We ran r2SCAN on Ba3Zr2O7 in I4/mmm (partner: Ag(111), face: (0 0 1)) and found that its r2SCAN work of adhesion to Ag(111) is 0.31 J/m2, its wetting ratio with the silver (111) surface calculated using the r²SCAN meta-GGA is 0.17 and its interface energy γ_int with the (111) face of silver from r²SCAN is 1.18 J/m2.